Calculated properties

the aqueous cleavage of the Ge-Si bond of Ge(SiH3)3-SiH3 (a cluster model of SiGe) by F⁻, 3 further explicit waters, etchant at 1 mol/L, direct path with no adduct by ωB97M-V/C-PCM//B3LYP-D4 (remark: this method missed its lab check; the change with temperature is unreliable; ωB97M-V's barriers for Ge and SiGe are far above those from measured etch rates) -> log10(k_Eyring/s⁻¹) per bond at 80 °C with 1 mol/L etchant -15.4
β-Si3N4(0001) terminated with 6.0 NH2 and 6.0 NH groups per nm², reaction N-InMe2* + NH3 → N-InMe(NH2)* + CH4 (co-reactant's ligand exchange; following N-H* + InMe3 → N-InMe2* + CH4; the grafted In is bonded to one N and two NH2 of the surface), surface cell area 1.50 nm² by ωB97M-V//r²SCAN+rVV10 (remark: not checked against measurements) -> pre-reaction adsorption energy, negative when bound -0.38 eV, energy of reaction between isolated reactants and isolated products -0.51 eV, reaction energy from separated reactants to separated products, best site found -0.62 eV, E_rxn with the gaseous product still adsorbed, relative to the separated reactants -0.69 eV, desorption energy of the gas-phase product 0.18 eV
displacement of H2O from [In(NH2OH)(H2O)5]³⁺ by NH2OH to form [In(NH2OH)2(H2O)4]³⁺ in aqueous solution, ligand, in any protonation state: hydroxylamine by ωB97M-V/SMD//B3LYP-D4 with no outer waters (remark: this method missed its lab check; the method's mean absolute error on like measurements is 8.1 log units) -> log10 of the association constant at 25 °C 3.8, standard free energy of reaction (ΔG°_r, 25 °C) -21.8 kJ mol⁻¹
[Cu(H2PO4)2(H2O)4]⁰(aq), octahedral, doublet, ligand bound by 2 phosphoryl O, protonated at phosphoryl O ×4; ligand, in any protonation state: phosphate by B3LYP-D4/C-PCM with no outer waters -> O–H bond length of the H with the most positive partial charge 0.973 Å, zero-point energy 463.7 kJ mol⁻¹, CN_Cu 6
Al-terminated CsCl-type NiAl(100) with an ordered adlayer of one H atom per primitive surface cell, (1×1) slab by r²SCAN + Boltzmann transport (remark: this method missed its lab check on pure metals; the layer's order was imposed; the layer has no moiré or disorder to scatter from) -> surface diffuseness 1 − p (0 = fully specular) 0.008, Δρ·d per surface, thick-film limit 0.09 μΩ cm nm
AlAs (F-43m), in tension along [100], other stresses relaxed by DFT-r2SCAN -> elastic strain energy per atom under a tensile strain of 15% 142.7 meV per atom, elastic strain energy per atom under a tensile strain of 17.5% 194.9 meV per atom, elastic strain energy per atom under a tensile strain of 20% 254.5 meV per atom, elastic strain energy per atom under a tensile strain of 22.5% 321.1 meV per atom, elastic strain energy per atom under a tensile strain of 25% 393.8 meV per atom, elastic strain energy per atom under a tensile strain of 27.5% 471.7 meV per atom
amorphous hydrogenated silicon carbonitride (a-SiCN:H) containing 39 at.% hydrogen (Si36N22C28H54 model), reaction Si-CH3 + H2O → Si-OH + CH4 of one molecule with one Si-CH3 bond, at one 1.85 Å bond picked for a low product, with the attacked Si bonded to 2 N and 2 C, and the leaving C to 3 H and 1 Si at angles of 108°, 110° and 114° to the bond, before the molecule comes by r²SCAN+rVV10 (remark: the glass is a bond-switching model) -> Bader effective charge of the Si being attacked 2.96 e, Bader charge on the leaving C atom -0.75 e
fcc elemental rhodium by RPBE -> ΔV/V relative to rev-vdW-DF2, relaxed cells 3.3 %
the gas-phase silylation Al(CH3CH(CH3)O)(CH3)2 + Si2H6 → Al(SiH3)(CH3)2 + SiH3OCH(CH3)2 by transition-state theory with Eckart tunneling on ωB97M-V//ωB97X-D3(BJ) (remark: not checked against measurements) -> log10 of the reaction efficiency k/k_coll at 100 °C in the high-pressure limit -13.1, log10 of the reaction efficiency k/k_coll at 200 °C in the high-pressure limit -11.7, log10 of the reaction efficiency k/k_coll at 300 °C in the high-pressure limit -10.8, log10 of the reaction efficiency k/k_coll at 400 °C in the high-pressure limit -10.1
gaseous MnH(CO), name: carbonylhydridomanganese by CCSD(T)//ωB97X-D3(BJ) (remark: not checked against measurements; spin-contaminated) -> ionisation energy (vertical) 7.05 eV, adiabatic ionization energy 6.52 eV, electron affinity (vertical) 0.63 eV, EA_adiab 0.70 eV, vertical detachment energy of the anion 0.69 eV
wurtzite gallium mononitride, F_{i}–B_{Ga}, charge -1, atom: N with 1 B at 1.63 Å and 3 Ga at 1.93 to 2.01 Å, 1.6 Å from the defect by r²SCAN ΔSCF (remark: such values missed their lab check) -> N 1s core-level binding energy shift from the defect-free crystal -0.15 eV, initial-state N 1s binding-energy shift with respect to the pristine crystal -0.24 eV, final-state contribution to the N 1s core-level shift relative to the perfect crystal 0.09 eV
gas-phase dissociative ionization e⁻ + ZrCl2(OMe) → ZrCl(OMe)⁺ + Cl + 2 e⁻ by PBE0-D3(BJ)//ωB97X-D3(BJ) (remark: not checked against measurements) -> thermodynamic threshold energy at 0 K 11.76 eV
monoclinic gallium sesquioxide, N_{O}, charge 0, spin 1/2, on the O site with 3 Ga at a mean 1.87 Å, about Cs symmetry, nucleus: O with 3 Ga at 1.84 to 1.95 Å, 2.99 Å from the atom with the most spin, mean of 2 alike by PBEsol on HSE06 geometries -> Fermi contact hyperfine coupling a_iso of ¹⁷O -0.21 MHz, A_dip(¹⁷O) (A∥ = A_iso + 2A_dip) -2.45 MHz, ¹⁷O quadrupolar coupling constant C_Q 5.14 MHz, Voronoi spin population of the atom 0.013 electrons
SiOCH, modeled as methylated amorphous SiO2 with 2.8 Si-CH3 and 1.4 OH per nm², HfCl4 adsorbed on a full inhibitor layer of (dimethylamino)trimethylsilane (bound by SiMe3(NMe2) + H* → SiC3H9* + C2H7N; 0.7 per nm²), supercell area 1.45 nm², p_gas = 10 Pa by transition-state theory on r²SCAN+rVV10 (remark: not checked against measurements; one patch of a glass that a learned potential made; the slab may have a lower form; with estimated vibrations) -> log₁₀ of the equilibrium fractional surface coverage of the undissociated molecule at 250 °C, reactions excluded -9.1
(20-23) twin boundary in MoP with the WC structure by RPBE (remark: not checked against measurements) -> grain boundary energy per unit area 1.080 J/m^2
Al dissolved interstitially in a-SiCN:H with 39% H, defect charge 0, energetically preferred site of each cell, arithmetic mean over cells by PBEsol on r²SCAN geometries (remark: not checked against measurements; the glass is a bond-switching model; charge or spin leaves the guest in some cells) -> E_sol (ref. bulk Al) 0.97 eV, solution energy referenced to the isolated Al atom -2.84 eV